- precursor complex in the gas-phase ligand metathesis of TaI$_5$ with Al(C$_2$H$_5$)$_3$ giving Ta(C$_2$H$_5$)I$_4$ and Al(C$_2$H$_5$)$_2$I, multiplicity = 1: ωB97X-D3(BJ) entropy at 298 K and 1 bar relative to the separated reactants -197.8 J/(mol K), Ta-H distance (shorter additional bond between the two reactants) 2.34 Å, Ta-H Mayer bond order (shorter additional bond between the two reactants) 0.12, Ta-H distance (longer additional bond between the two reactants) 2.35 Å, Ta-H Mayer bond order (longer additional bond between the two reactants) 0.12, total Hirshfeld charge on the first reactant's atoms 0.18 e
- bare Ru(0001) surface, reaction [C5H6O2]H* + HfCp(OMe)3 → [C5H6O2]Hf(C5H5)(OMe)2* + MeOH (HfCp(OMe)3 = (cyclopentadienyl)trimethoxohafnium) at a full inhibitor layer of acetylacetone (enol) (bound by Hacac → C5H7O2* + ½ H2; 2.5 per nm²), 1.57 nm² of surface per supercell: optB88-vdW//r2SCAN+rVV10 (remark: not checked against measurements) transition-state energy (relative to the separated reactants) -0.09 eV, activation barrier (from the adsorbed state) 0.95 eV, reaction energy (from the separated reactants to the adsorbed products) -0.85 eV, reaction energy (from the separated reactants to the separated products) -0.31 eV